Computed values

Task: estimate the r²SCAN result for tetragonal SnCd5Li6Sb4 (space group I-4, #82).
Answer: density 5.33 g/cm³, energy relative to competing phases 10 meV/atom and crystal binding energy relative to isolated atoms 2.21 eV atom⁻¹

Task: estimate the r²SCAN+rVV10 result for monoclinic Mg3P8Te3 (space group P2_1/m, #11).
Answer: density 3.08 g/cm³, energy relative to competing phases 82 meV/atom and crystal binding energy relative to isolated atoms 3.31 eV atom⁻¹

In experiments on HfTiO4 (Pbcn), the density is 7.21 g/cm³.
Task: estimate the r²SCAN+rVV10 result for HfTiO4 (space group P-1).
Answer: density 7.48 g/cm³, energy relative to competing phases 12 meV/atom and crystal binding energy relative to isolated atoms 7.44 eV atom⁻¹

Task: estimate the r²SCAN+U result for orthorhombic TiAlBO5 (space group Pnnm, #58).
Answer: density 3.35 g/cm³ and energy relative to competing phases 47 meV/atom

Task: estimate the r²SCAN+rVV10 result for cubic SnPo (space group Fm-3m, #225).
Answer: density 8.02 g/cm³, crystal binding energy relative to isolated atoms 3.10 eV atom⁻¹ and DOS at EF 0.013 per eV per atom

Task: estimate the r²SCAN result for hR24-WB3.
Answer: density 9.82 g/cm³, energy relative to competing phases -23 meV/atom, crystal binding energy relative to isolated atoms 6.95 eV atom⁻¹ and DOS at EF 0.09 per eV per atom

Task: estimate the r²SCAN result for triclinic Nb2TiHfLa4O6N6 (space group P1, #1).
Answer: density 7.17 g/cm³, energy relative to competing phases 11 meV/atom and crystal binding energy relative to isolated atoms 6.86 eV atom⁻¹

Task: estimate the r²SCAN result for tetragonal In2KO3 (space group I4/mmm, #139).
Answer: density 4.96 g/cm³, energy relative to competing phases 95 meV/atom and crystal binding energy relative to isolated atoms 3.99 eV atom⁻¹

Task: estimate the r²SCAN result for monoclinic Zn5Hg3Se8 (space group Pm, #6).
Answer: density 6.46 g/cm³, energy relative to competing phases 18 meV/atom and crystal binding energy relative to isolated atoms 2.42 eV atom⁻¹

Q: What does r²SCAN give for tetragonal Nb2Ti2AlN5 (space group I4/mmm, #139)?
A: The density is 6.38 g/cm³, the energy relative to competing phases is 185 meV/atom, the crystal binding energy relative to isolated atoms is 6.43 eV atom⁻¹ and the DOS at EF is 0.29 per eV per atom.

When ThB4 (P4/mbm) is measured, the density is 8.45 g/cm³ (ThB4 type, theoretical, from lattice) and the cohesive energy is 6.38 eV per atom (tetragonal, atomization energy from thermochemical data at 298 K).
Q: What does r²SCAN give for tetragonal ThB4 (space group P4/mbm, #127)?
A: The density is 8.42 g/cm³, the energy relative to competing phases is -137 meV/atom, the crystal binding energy relative to isolated atoms is 6.79 eV atom⁻¹ and the DOS at EF is 0.21 per eV per atom.

Task: estimate the r²SCAN result for tetragonal PtBaSi3 (space group I4mm, #107).
Answer: density 7.02 g/cm³, energy relative to competing phases 14 meV/atom, crystal binding energy relative to isolated atoms 4.99 eV atom⁻¹ and DOS at EF 0.33 per eV per atom